crystal & space group & system & functional & remark & result \\
\hline
zinc-blende GaAs & F-43m & Mg on Ga's site next to O on As's site, charge 0, Cs symmetry, local vibrational mode: the 2nd highest of 4 & r2SCAN meta-GGA & - & harmonic ¹⁶O → ¹⁸O isotope shift for the defect O atom -23.6 cm^-1 \\
wurtzite GaN & P63mc & Ca on Ga's site next to interstitial F, charge -1, C1 symmetry, local vibrational mode: the 4th highest of 9, mostly of atoms other than the defect's F, in a phonon gap & r2SCAN meta-GGA & its lab check passed, but had no case like this & ν$_{harm}$(¹⁵N) − ν$_{harm}$(¹⁴N) for substitution of one N at a distance of 2.42 Å from the defect F -12.1 cm^-1 \\
zinc-blende AlAs & F-43m & C on As's site next to interstitial H, charge 0, C3v symmetry, local vibrational mode: the 4th highest of 9 & r2SCAN meta-GGA & - & change in harmonic wavenumber upon deuteration at the defect's H site -9.4 cm^-1; ratio of harmonic wavenumbers before and after replacing the H atom in the defect with deuterium 1.020; harmonic isotopic shift Δν relative to ¹²C on ¹³C labeling of the defect's C atom -10.1 cm^-1 \\
zinc-blende InP & - & silicon–oxygen complex (Si$_{In}$–O$_{P}$), charge +2, Cs symmetry, local vibrational mode: the 6th highest of 7 found about its light atoms, in a phonon gap & r2SCAN meta-GGA & its lab check passed, but had no case like this; the defect has a further local mode, which wasn't calculated & harmonic ¹⁶O → ¹⁸O isotope shift for the defect O atom -3.6 cm^-1; harmonic vibrational frequency shift on substituting ³⁰Si for the defect's ²⁸Si -0.8 cm^-1 \\
zinc-blende Si$_{0.5}$Ge$_{0.5}$ & - & oxygen–gallium complex (O$_{i}$–Ga$_{Si}$), an ordered alloy, charge -1, Cs symmetry, local vibrational mode: the 3rd highest of 3, in a phonon gap & r2SCAN meta-GGA & its lab check passed, but had no case like this & harmonic ¹⁶O → ¹⁸O isotope shift for the defect O atom -3.3 cm^-1 \\
A-type La$_2$O$_3$ & - & hydrogen–germanium complex (H$_{i}$–Ge$_{La}$), charge +2, C1 symmetry, local vibrational mode: the 2nd highest of 3 found about its light atoms, a bend or wag of H across its bond to O & r2SCAN meta-GGA & - & change in harmonic wavenumber upon deuteration at the defect's H site -233.4 cm^-1; ratio of harmonic wavenumbers before and after replacing the H atom in the defect with deuterium 1.385 \\
CuAu-I ordered In$_{0.5}$Ga$_{0.5}$As & P-4m2 & hydrogen–hydrogen complex (H$_{i}$–H$_{i}$), In and Ga in alternate (001) planes (the real alloy is mostly random), charge 0, Cs symmetry, local vibrational mode: the highest of 4, mainly a stretch of H-H & r2SCAN meta-GGA & - & isotope shift of the harmonic frequency on replacing both H atoms of the defect with D -1226.7 cm^-1; ratio of harmonic wavenumbers before and after replacing both H atoms in the defect with deuterium 1.414 \\
4H-SiC & - & boron–boron complex (B$_{Si}$–B$_{C}$), 4H polytype, charge 0, Cs symmetry, local vibrational mode: the 2nd highest of 2, mostly of atoms other than the defect's B and B, in a phonon gap & r2SCAN meta-GGA & its lab check passed, but had no case like this & Δω$_{harm}$ (¹¹B → ¹⁰B, both defect B atoms) 2.7 cm^-1 \\